Computed values

PET-OMAD-S (machine-learned potential) run on K2ZnCdSTe2 (Cm) finished: G_VRH = 8.51 GPa, E_VRH = 22.39 GPa, ω_max(Γ) of the simulation cell = 340.8 cm-1, mixing enthalpy with respect to C2/m K2Cd2STe2 and C2/m K2Zn2STe2 = 5.286 meV per atom, isotropic Poisson ratio (VRH) = 0.316, polycrystalline longitudinal elastic wave velocity v_l = 2.749 km/s
PET-OMAD-S (machine-learned potential) run on CdSnSTe (Pmm2) finished: G_VRH = 18.02 GPa, E_VRH = 45.78 GPa, isotropic Poisson ratio (VRH) = 0.271, polycrystalline longitudinal elastic wave velocity v_l = 3.094 km/s, polycrystalline transverse sound velocity = 1.736 km/s, Debye temperature from elastic constants = 191.4 K
PET-OMat-S (machine-learned potential) run on Ni4InSn7 (Amm2) finished: G_VRH = 34.13 GPa, E_VRH = 90.20 GPa, ω_max(Γ) of the simulation cell = 169.5 cm-1, mixing enthalpy with respect to I4/mcm NiIn2 and I4/mcm NiSn2 = -10.40 meV per atom, isotropic Poisson ratio (VRH) = 0.321, polycrystalline longitudinal elastic wave velocity v_l = 3.908 km/s
MACE-MPA-0 (machine-learned potential) run on GaSc2AlN4 (Cm) finished: G_VRH = 110.2 GPa, E_VRH = 280.9 GPa, ω_max(Γ) of the simulation cell = 630.9 cm-1, mixing enthalpy with respect to C2/m GaAl3N4 and C2/m GaSc3N4 = 49.25 meV per atom, isotropic Poisson ratio (VRH) = 0.274, polycrystalline longitudinal elastic wave velocity v_l = 8.549 km/s